GGA-PBE run on Hg4Te3S (space group Cmmm) finished: energy of formation = 0.15 eV/atom
GGA-PBE run on Co₃PtRu₂Ta₂ (space group C2/m, #12) (remark: doubtful: it includes the strain energy of another functional's geometry) finished: energy of formation = -0.25 eV/atom
DFT-LDA run on Sn3Ge4Si3 (space group Cm) (remark: doubtful: it includes the strain energy of another functional's geometry) finished: energy of formation = 0.07 eV/atom
rVV10 run on Cd₃Sn₅O₈ (space group Cm, #8) finished: energy of formation = -1.22 eV/atom
GGA-PBEsol run on ReWSr₂O₆ (space group Fm3̄m, #225) finished: energy of formation = -2.32 eV/atom
GGA-PBE run on SnHfS₄ (space group Pmmn, #59) finished: energy of formation = -0.86 eV/atom
GGA-PBEsol run on B₃InP₄ (space group P4̄m2, #115) finished: energy of formation = -0.12 eV/atom
WC run on Nb₆SiAs (space group Pm3̄, #200) (remark: doubtful: it includes the strain energy of another functional's geometry) finished: energy of formation = -0.39 eV/atom
r2SCAN meta-GGA run on SnMgAu₂La₂ (space group P3m1, #156) finished: energy of formation = -0.76 eV/atom
DFT-LDA run on Pt₂S₂SeTe (space group P3m1, #156) (remark: doubtful: it includes the strain energy of another functional's geometry) finished: energy of formation = 0.04 eV/atom
GGA-PBE run on Pt₃Ir₃Zr₂B₂ (space group P4mm, #99) finished: energy of formation = -0.63 eV/atom
rev-vdW-DF2 run on CuCo (space group R3̄m, #166) (remark: doubtful: it includes the strain energy of another functional's geometry) finished: energy of formation = 0.14 eV/atom
GGA-PBEsol run on PbZrBa₂O₆ (space group P4/mmm, #123) finished: energy of formation = -2.59 eV/atom
GGA-PBE run on tetragonal SnSrO₃ finished: energy of formation = -2.21 eV/atom
RPBE run on PdLi₂Br₄ (space group P4/mmm, #123) finished: energy of formation = -0.90 eV/atom
RPBE run on GaInNSb (space group Pmm2, #25) (remark: doubtful: it includes the strain energy of another functional's geometry) finished: energy of formation = 0.23 eV/atom